| formula | case | functional | remark | result |
|---|---|---|---|---|
| bare (110) face of tungsten | Mo(CO)6 adsorbed on a full inhibitor layer of trichloro(propyl)silane (bound by Si(nPr)Cl3 → SiC3H7* + 3 Cl*; 1.3 per nm²), less one molecule per cell,, surface cell area 1.48 nm² | optB88-vdW//r2SCAN+rVV10 | not checked against measurements; the adsorbed molecule has taken so much charge that it has all but reacted | energy of molecular adsorption, with negative values meaning bound -4.59 eV |
| amorphous 5:1:3 indium-gallium-zinc oxide | In atom (bonded to 5 O at 2.07 to 2.17 Å) (the higher in coupling of 2 such), sample 4, generated by quenching, no defect introduced | LAK on r2SCAN geometries | such values missed their lab check, which had only other elements; a learned potential made the glass | ¹¹⁵In NMR quadrupolar coupling parameter C_Q 265 MHz |
| gas-phase ion-pair formation e⁻ + RuCpMe(CO) → RuCpMe⁻ + CO⁺ + e⁻ | - | PBE0-D3(BJ)//ωB97X-D3(BJ) | not checked against measurements; a ground state's spin is unsure | thermochemical onset at 0 K 15.70 eV |
| the gas-phase dissociative ionization e⁻ + SiClBr2 → SiClBr⁺ + Br + 2 e⁻ | - | r2SCAN-D4//ωB97X-D3(BJ) | not checked against measurements | thermochemical onset at 0 K 11.64 eV |
| tetragonal BaTiO3(001) film (space group P4mm) between two short-circuited SrO-terminated SrRuO3(001) electrodes | 21 cation layers, TiO2-terminated, cubic perovskite SrRuO3 strained to match the film, abrupt interfaces, single domain | LDA on r2SCAN+rVV10 geometries | the same calculation in HSE06 missed its lab check; a band edge may be pinned at the Fermi level | Schottky barrier for electrons Φ_Bn (P away from the contact) 0.85 eV; Φ_n (P pointing toward the interface) 0.08 eV; hole Schottky barrier height with polarization pointing away from the interface 0.91 eV; hole barrier Φ_h at the interface with positive bound polarization charge 1.68 eV |
| amorphous 1:3:6 indium-gallium-zinc oxide | In atom (bonded to 6 O; to 5 O without the defect; 3.91 Å from the defect) at interstitial H (charge -1; as a hydroxyl; nearest metals Zn at 2.4 Å, Ga at 2.4 Å, Zn at 2.6 Å, Ga at 2.9 Å and Zn at 3.2 Å) | LAK on r2SCAN geometries | such values missed their lab check, which had only other elements; a learned potential made the glass; it may ionize in a larger cell; metals trap two of the electrons, and in HSE06 such forms are almost never as stable as charge +1 | ¹¹⁵In NMR quadrupolar coupling parameter C_Q -364 MHz |
| a-Al2O3 with a surface OH coverage of 7.2 per nm² | reaction [C4H12NSi]* + Mo(C6H6)2 → [C4H12NSi]Mo(C6H6)* + C6H6 at a full inhibitor layer of bis(dimethylamino)dimethylsilane (bound by SiMe2(NMe2)2 + H* → SiC4H12N* + C2H7N; 1.8 per nm²), surface cell area 1.11 nm², p = 10 Pa | transition-state theory on HSE06-D3(BJ)//r2SCAN+rVV10 | not checked against measurements; a structure isn't fully relaxed; from a constrained structure, not a true saddle; one patch of a glass that a learned potential made; the slab has a lower form; the true top may be higher; with estimated vibrations | decadic logarithm of the reaction probability per incident molecule at 250 °C -22.5 |
| surface reaction Al(CH3CH(CH2)CH3)3(ads) → Al(CH3CH(CH2)CH3)2(ads) + CH3CH(CH2)CH3(ads) on IrAl(110) with mixed Al/Ir termination | - | harmonic transition-state theory on RPBE//rev-vdW-DF2 | no saddle, as the path falls straight to the products; the reactant is unbound in this method, so this means little | log10(k_f/s⁻¹) at 200 °C 13.0; log10(k_f/s⁻¹) at 300 °C 13.1; log10(k_f/s⁻¹) at 400 °C 13.1 |
| adsorbate-free Mo (110) facet | Ru atom (bonded to 4 C, and to 4 Mo of the surface) of intact adsorbed RuCp2, coverage = 0.89/nm2 | r2SCAN ΔSCF on r2SCAN+rVV10 geometries | not checked against measurements; partly dissociated, with a bond stretched by over 18%; less sure for a transition metal in a compound | core-level Ru 3d5/2 binding-energy shift (relative to Ru bonded to 10 C in gaseous RuCp2, after adding the adsorbate-free surface's work function) -1.64 eV; initial-state part of the Ru 3d5/2 shift (relative to Ru bonded to 10 C in gaseous RuCp2, after adding the adsorbate-free surface's work function) 1.46 eV; final-state (screening) part of the Ru 3d5/2 shift (relative to Ru bonded to 10 C in gaseous RuCp2, after adding the adsorbate-free surface's work function) -3.10 eV |
| H at the (10-12)[1-210] symmetric tilt grain boundary of hcp Ru | preferred segregation site, areal solute density 1/0.69 nm⁻² | r2SCAN meta-GGA | - | distance between the hydrogen solute and its closest ruthenium neighbor 1.91 Å; Bader charge of the H solute -0.23 e; Voronoi atomic volume of segregated H 8.1 Å^3 |
| monoclinic HfO2(-111) after chlorination, carrying 2.3 terminal Cl/nm² and 6.9 bridging Cl/nm² | etch step *HfCl2 + HCl(g) → *HfCl2-Cl + H (on 1 O) (HCl splitting its H-Cl bond), at a site where one Hf atom starts bonded to O at 1.98, O at 2.03, O at 2.06, O at 2.17, O at 2.31, Cl at 2.42, Cl at 2.73 Å, 1.31 nm² cell | transition-state theory on HSE06-D3(BJ)//r2SCAN+rVV10 | not checked against measurements; includes the strain of a crowded layer | log10 of the reaction rate per free site (s⁻¹) from the gas at 1 Torr and 25 °C -29.2; log10 of the reaction rate per free site (s⁻¹) from the gas at 1 Torr and 250 °C -15.8; log10 of the reaction rate per free site (s⁻¹) from the gas at 1 Torr and 600 °C -8.6; log10 of the rate constant (s⁻¹) from the adsorbed state at 25 °C -24.8; log10 of the rate constant (s⁻¹) from the adsorbed state at 250 °C -9.4; log10 of the rate constant (s⁻¹) from the adsorbed state at 600 °C -1.2 |
| process TeF(g) + e⁻ → Te(g) + F⁺(g) + 2e⁻ | - | ωB97M-V//ωB97X-D3(BJ) | not checked against measurements | thermochemical onset at 0 K 20.93 eV |
| surface reaction CH3N(CH3)CHC(CH2)O_ads → CH3N(CH2)CHC(CH2)O_ads + H_ads on single-crystal Cu(111) | - | rev-vdW-DF2 | not checked against measurements | energy of reaction with all species adsorbed separately 0.46 eV |
| low-density a-InGaZnO4 model with ρ = 4.75 g·cm⁻³ | In atom (neighbours O at 2.06, 2.10, 2.11, 2.15 and 2.41 Å; nearest metal In at 3.09 Å; 2.15 Å from the defect) at an O vacancy (charge +1; the missing O was bonded to 3 In; nearest metals In at 2.1 Å, In at 2.3 Å, In at 2.5 Å, Ga at 3.2 Å and Zn at 3.6 Å) | LAK on r2SCAN geometries | a learned potential made the glass; it may ionize in a larger cell; this form is never the stable one in HSE06 | s-channel spin population in the atom's projector augmented-wave sphere 0.024 electrons; p contribution to the atom's net spin in its projector augmented-wave (PAW) sphere 0.010 electrons; local d spin magnetization in the PAW sphere 0.003 electrons |
| an isolated pair of neutral Tc and In atoms | lowest electronic state found | scalar-relativistic r2SCAN | - | HOMO energy at 0.8 Å -4.56 eV; HOMO energy at 0.9 Å -4.55 eV; HOMO energy at 1 Å -4.45 eV; HOMO energy at 1.1 Å -4.36 eV; HOMO energy at 1.2 Å -4.39 eV; HOMO energy at 1.3 Å -4.50 eV |
| fcc rhodium bicrystal with a Σ3 [1-10] asymmetric tilt boundary joining (552) and (112) planes | - | GGA-PBEsol | not checked against measurements | W_sep 4.98 J/m^2 |